Calculated properties

crystal & symmetry & method & result \\
\hline
rhombohedral Ca$_{2}$HfZrO$_{6}$ & R3, No. 146 & r2SCAN, of the electrons alone, at long wavelengths & Δn 0.117; optical refractive index 1.938 \\
rhombohedral Sr$_{4}$Bi$_{2}$S$_{7}$ & R$\bar{3}$m, No. 166 & HSE06+D3 & average volume per atom 26 A^3/atom \\